Simulation summary

baddeleyite-type HfO2, P-on-O substitution, on the 4e site with 3 Hf + 1 O neighbours at a mean 2.19 Å; r²SCAN with HSE06 band edges (remark: a charge may not be stable; this method missed its lab check); lowest stable charge: -3 e
Al7ScN8 (space group Cm), Ar in an interstitial position, an ordered alloy; HSE06 hybrid DFT (remark: the carriers may be the host's own; a lower state may be missing; a further charge may be stable; this method missed its lab check); lowest stable charge: 0.00 e
Zn3MgSe4 (space group P-43m), P-on-Se substitution, an ordered alloy; DD-RSH-CAM (remark: a further charge may be stable; this method missed its lab check); lowest stable charge: -1 e
BN (space group F-43m), Si in an interstitial position; r²SCAN with HSE06 band edges (remark: a lower state may be missing; the guest may have taken a host atom's site); lowest stable charge: -1 e
rhombohedral YOF, Sc-on-Y substitution; r²SCAN with HSE06 band edges (remark: the carriers may be the host's own; a charge may not be stable; a further charge may be stable); lowest stable charge: -2 e
ferroelectric NbLiO3, Ag-on-Nb substitution; HSE06 hybrid DFT; lowest stable charge: -4 e
Al8SbAs7 (space group F-43m), Mg in an interstitial position, an ordered alloy; DD-RSH-CAM (remark: a lower state may be missing; the guest may have taken a host atom's site; this method missed its lab check); lowest stable charge: 0.00 e
AlInP2 (space group P-4m2), Pt in an interstitial position; r²SCAN with HSE06 band edges (remark: a lower state may be missing); lowest stable charge: 0.00 e
hexagonal GeO2, B-on-O substitution; DD-RSH-CAM (remark: a further charge may be stable); lowest stable charge: -1 e
Al2MgO4 spinel, Au in an interstitial position; DD-RSH-CAM (remark: a lower state may be missing; a further charge may be stable; this method missed its lab check); lowest stable charge: -1 e
ZnMgO2 (space group Pmc2_1), Ir-on-Mg substitution, an ordered alloy; HSE06 hybrid DFT (remark: a further charge may be stable; a charge may not be stable); lowest stable charge: -1 e
AlIn3As4 (space group P-43m), Pd-on-Al substitution, an ordered alloy; DD-RSH-CAM (remark: a charge may not be stable); lowest stable charge: -2 e
cubic Sc2O3 (space group Ia-3), interstitial Co; r²SCAN with HSE06 band edges (remark: a lower state may be missing; a charge may not be stable); lowest stable charge: -3 e
diamond-cubic Ge, substitutional I; HSE06 hybrid DFT (remark: a charge may not be stable; this method missed its lab check); lowest stable charge: -1 e
B3 AlSb, Sr-on-Al substitution; HSE06 hybrid DFT (remark: not checked against measurements); lowest stable charge: -1 e
AlGa7As8 (space group F-43m), Ta-on-Ga substitution, an ordered alloy, on the 4a site with 4 As neighbours at a mean 2.46 Å; DD-RSH-CAM; lowest stable charge: 0.00 e
Al3InP4 (space group P-43m), W-on-Al substitution, an ordered alloy; HSE06 hybrid DFT; lowest stable charge: -1 e
Si2CN4 (space group Aea2), Fe-on-Si substitution; HSE06 hybrid DFT (remark: this method missed its lab check); lowest stable charge: -2 e
luzonite-type AlGa3As4, Cr-on-Ga substitution, an ordered alloy; r²SCAN with HSE06 band edges (remark: a charge may not be stable; this method missed its lab check); lowest stable charge: -2 e
ZnTe (space group F-43m), Ag in an interstitial position; DD-RSH-CAM (remark: a lower state may be missing; the guest may have taken a host atom's site; this method missed its lab check); lowest stable charge: -1 e
ferroelectric TaLiO3 (space group R3c), Cu-on-Ta substitution; DD-RSH-CAM (remark: a further charge may be stable; a charge may not be stable; this method missed its lab check); lowest stable charge: -4 e
Al7BN8 (space group Cm), Ag on Al's site, an ordered alloy, on the 4b site with 4 N neighbours at a mean 1.90 Å; HSE06 hybrid DFT; lowest stable charge: -2 e
TiZrPb2O6 (space group R3m), Pt in an interstitial position; r²SCAN with HSE06 band edges (remark: a lower state may be missing; a further charge may be stable); lowest stable charge: 0.00 e
3R-MoS2 (space group R3m), K on Mo's site; HSE06 hybrid DFT (remark: a charge may not be stable; a further charge may be stable); lowest stable charge: -3 e
Zn4SeS3 (space group P-43m), P in an interstitial position, an ordered alloy; DD-RSH-CAM (remark: a lower state may be missing; a further charge may be stable; this method missed its lab check); lowest stable charge: -1 e
antimonselite (Sb2Se3), Pd in an interstitial position; DD-RSH-CAM (remark: a lower state may be missing; a further charge may be stable; this method missed its lab check); lowest stable charge: -2 e
cristobalite-like GeSe2 (space group I-42d), Cu on Ge's site; DD-RSH-CAM (remark: this method missed its lab check); lowest stable charge: -2 e
AlGaSb2 (space group P-4m2), P-on-Ga substitution, an ordered alloy; HSE06 hybrid DFT; lowest stable charge: 0.00 e
beta-YF3, P in an interstitial position; DD-RSH-CAM (remark: a lower state may be missing; a further charge may be stable; the carriers may be the host's own; a charge may not be stable; this method missed its lab check); lowest stable charge: -5 e
tetragonal MgF2, Se-on-F substitution; r²SCAN with HSE06 band edges (remark: a further charge may be stable; this method missed its lab check); lowest stable charge: -1 e
Al7GaN8 (space group Cm), C-on-N substitution, an ordered alloy, on the 2a site with 3 Al + 1 Ga neighbours at a mean 1.91 Å; r²SCAN with HSE06 band edges (remark: this method missed its lab check); lowest stable charge: -1 e
Ge4Se3S (space group P-1), Pt-on-Ge substitution, an ordered alloy, on the 2i site with 1 S + 2 Se neighbours at a mean 2.53 Å; HSE06 hybrid DFT (remark: a further charge may be stable); lowest stable charge: -2 e